r2SCAN gives IrCs2Te3O12 [C2/m, No. 12] a dNN(Te–O) of 1.89 Å, a dNN(Ir–O) of 1.96 Å and a dNN(Cs–O) of 3.05 Å. r2SCAN+U gives NbTaCrO6 [P42nm, No. 102] a dNN(Cr–O) of 1.97 Å, a dNN(Ta–O) of 1.97 Å and a dNN(Nb–O) of 2.01 Å. r2SCAN predicts that SnInTi6 [Pm-3, No. 200] has a nearest-neighbour spacing d(Ti–Ti) of 2.64 Å, a dNN(Ti–In) of 2.95 Å and a dNN(Ti–Sn) of 2.95 Å. r2SCAN predicts that InBiNa4O6 [C2, No. 5] has a dNN(Bi–O) of 2.13 Å, a dNN(In–O) of 2.20 Å and a dNN(Na–O) of 2.31 Å. r2SCAN+U+rVV10 predicts that CoCdTlCl5 [C2/c, No. 15] has a dNN(Co–Cl) of 2.27 Å, a dNN(Cd–Cl) of 2.50 Å and a dNN(Tl–Cl) of 3.10 Å. r2SCAN gives ScW2Fe9 [R-3m] a nearest-neighbour spacing d(Fe–Fe) of 2.38 Å, a dNN(W–Fe) of 2.74 Å and a dNN(Sc–Fe) of 2.78 Å. r2SCAN predicts that Mn2NiAl [F-43m] has a dNN(Mn–Al) of 2.56 Å, a nearest-neighbour spacing d(Mn–Mn) of 2.56 Å and a dNN(Mn–Ni) of 2.56 Å. r2SCAN+U gives MoSrF6 [C2/m, No. 12] a dNN(Mo–F) of 1.94 Å and a dNN(Sr–F) of 2.38 Å. r2SCAN gives RhHgAg2F8 [P2/m, No. 10] a dNN(Rh–F) of 1.94 Å, a dNN(Hg–F) of 2.09 Å and a dNN(Ag–F) of 2.34 Å. r2SCAN+rVV10 gives Sn2PbSrCl8 [P-1, No. 2] a dNN(Sn–Cl) of 2.61 Å, a dNN(Pb–Cl) of 2.88 Å and a dNN(Sr–Cl) of 2.88 Å. r2SCAN gives PdRhNi [Cm, No. 8] a dNN(Ni–Rh) of 2.51 Å and a dNN(Ni–Pd) of 2.58 Å. r2SCAN predicts that Nb2ScB6 [P6/mmm, No. 191] has a nearest-neighbour spacing d(B–B) of 1.79 Å, a dNN(Nb–B) of 2.46 Å and a dNN(Sc–B) of 2.46 Å. r2SCAN gives BiGaTeO6 [P312] a dNN(Te–O) of 1.93 Å, a dNN(Ga–O) of 1.98 Å and a dNN(Bi–O) of 2.39 Å. r2SCAN predicts that Al4InZn3Ba2 [P-4m2, No. 115] has a dNN(Zn–Al) of 2.67 Å, a dNN(In–Al) of 2.76 Å and a dNN(Ba–Al) of 3.46 Å. r2SCAN gives Al2FeHf [Pnma, No. 62] a dNN(Fe–Al) of 2.41 Å and a dNN(Hf–Fe) of 2.64 Å. r2SCAN predicts that LaCoNiP2 [I-4m2] has a dNN(Co–P) of 2.24 Å, a dNN(Ni–P) of 2.24 Å and a dNN(La–P) of 3.14 Å. r2SCAN predicts that Pt6Sr2SiP [R-3m, No. 166] has a dNN(Pt–P) of 2.35 Å, a dNN(Pt–Si) of 2.41 Å and a dNN(Sr–Pt) of 3.23 Å. r2SCAN+rVV10 predicts that InHg2Cl [Cmcm, No. 63] has a dNN(In–Cl) of 2.80 Å and a nearest-neighbour spacing d(Hg–Hg) of 3.04 Å. r2SCAN+rVV10 gives PtPdBr6 [P-31m, No. 162] a dNN(Pt–Br) of 2.49 Å and a dNN(Pd–Br) of 2.64 Å. r2SCAN predicts that SnAgGeS4 [Imma, No. 74] has a dNN(Ag–S) of 2.45 Å, a dNN(Ge–S) of 2.55 Å and a dNN(Sn–S) of 2.56 Å. r2SCAN gives UMnB4 [Pbam] a nearest-neighbour spacing d(B–B) of 1.69 Å, a dNN(Mn–B) of 2.24 Å and a dNN(U–B) of 2.60 Å. r2SCAN+U+rVV10 predicts that InMn2Rb3Cl9 [P-3m1, No. 164] has a dNN(Mn–Cl) of 2.50 Å, a dNN(In–Cl) of 2.68 Å and a dNN(Rb–Cl) of 3.61 Å. r2SCAN gives CuIr2Ni [I-4m2, No. 119] a dNN(Ir–Cu) of 2.61 Å and a dNN(Ni–Ir) of 2.61 Å. r2SCAN predicts that Co9Nb2Y [R-3m, No. 166] has a nearest-neighbour spacing d(Co–Co) of 2.38 Å, a dNN(Nb–Co) of 2.79 Å and a dNN(Y–Co) of 2.79 Å.